Calculated properties

Within PBEsol on HSE06 geometries, Mn on Zr's site in monoclinic ZrO2 (P21/c) (charge -2, spin 5/2, about C1 symmetry, nucleus: Zr with 7 O at 1.97 to 2.33 Å, 3.85 Å from the atom with the most spin) (remark: hardly checked against measurements for such a metal; the isotropic part is numerically unsure by about 3 MHz; the isotropic part lacks core polarization) is found to have a ⁹¹Zr Fermi contact term A_iso of -1.48 MHz.

Within B3LYP-D4/C-PCM with 12 explicit outer waters, [Sr(C₆H₄O₂)(OH)(H₂O)₅]⁻(aq) (square antiprismatic, singlet, ligand bound by 2 phenolic O; ligand, in any protonation state: catecholate) (remark: a species often fell apart among outer waters) is found to have an average bond distance between Sr and the ligand's phenolic O of 2.561 Å, an average strontium–hydroxide bond distance of 2.601 Å, a mean Sr–O(aqua) distance of 2.717 Å, a count of donated hydrogen bonds to outer-sphere water of 8 and a number of hydrogen bonds accepted from outer-sphere water molecules of 10.

OH adsorbed on Mo(321) precovered with 7.2 Cl per nm² (1.11 nm² cell) was studied in rev-vdW-DF2 (remark: this method missed its lab check on clean surfaces), where its E_form using H₂O gas and H₂ gas as references equals -1.39 eV and its adsorption energy difference from the bare surface (positive if weaker) equals 0.41 eV.

Within harmonic transition-state theory on RPBE//rev-vdW-DF2, Al(CH₃)₃(ads) → Al(CH₃)₂(ads) + CH₃(ads) on Al₃Ti(110) (Al termination, F precoverage 15.0 nm⁻²) (A = 1.4 nm²) (remark: the layer has a lower arrangement that the search missed; the saddle has no imaginary mode on a rigid slab; the surface itself rearranges; may include a further rebuilding of the surface; any barrier to entering the layer is left out; the saddle is mainly another motion than the bond's breaking) is found to have a log10 of the reactive sticking probability at 300 °C, assuming no blocking by the layer of -12.2.